DFT results

amorphous 5:1:3 indium-gallium-zinc oxide, Zn atom (neighbours O at 1.87, 2.02 and 2.31 Å; H at 1.60 Å; nearest metal Zn at 2.88 Å; 1.6 Å from the defect) at an O vacancy holding one H (charge +1; as H on metal; the missing O was bonded to 3 In and 1 Zn; nearest metals Zn at 1.8 Å, In at 2.2 Å, In at 2.3 Å, In at 2.5 Å and In at 3.6 Å); HSE06 on r2SCAN geometries (remark: such values missed their lab check; a learned potential made the glass); ⁶⁷Zn NQCC (C_Q): 39.0 MHz; quadrupolar asymmetry: 0.73
amorphous SiO2 with 4.1 OH per 100 Å² of surface, reaction Mo(MeCp)(CO)2(NO) → Mo(MeCp)(CO)(NO)* + CO (Mo(MeCp)(CO)2(NO) = dicarbonyl(methylcyclopentadienyl)(nitrosyl)molybdenum), 1.45 nm² supercell; rev-vdW-DF2//r2SCAN+rVV10 (remark: not checked against measurements; one patch of a glass that a learned potential made; the slab has a lower form); energy change of reaction from isolated reactants to adsorbed products: 0.68 eV; ΔE_rxn (separated reactants → separated products): 0.81 eV; ΔE_des (gaseous product): 0.12 eV
gas-phase reaction GeF → Ge + F; a collision-limit estimate on CCSD(T)//PBE0-D3(BJ) (remark: not checked against measurements); upper bound on log10(k∞/s⁻¹) at 200 °C: -40.0; upper bound on log10(k∞/s⁻¹) at 300 °C: -30.4; upper bound on log10(k∞/s⁻¹) at 400 °C: -23.7
Ba + La system (two neutral atoms in free space), lowest-energy state found, with respect to the isolated atoms; scalar-relativistic LDA (remark: not checked against measurements); interatomic potential at 1.4 Å: 81.96 eV; interatomic potential at 1.5 Å: 57.50 eV; interatomic potential at 1.6 Å: 39.50 eV; interatomic potential at 1.8 Å: 18.08 eV; interatomic potential at 2 Å: 7.481 eV; interatomic potential at 2.2 Å: 2.352 eV